DFT results

Q: What does PBEsol give for PbRuO3 (space group Pnma) (P = 4 GPa)?
A: The density of states within about 0.4 eV of the Fermi level is 0.685 states/eV per atom.